formula; case; method; remark; minimum segregation energy over all sites, relative to a substitutional site in bulk RuAl (negative if bound) [eV]
Mo substituting for Al at the Σ5 (310)[001] symmetric tilt grain boundary in CsCl-type RuAl; one solute atom per 0.84 nm²; DFT-r2SCAN; not checked against measurements; 0.42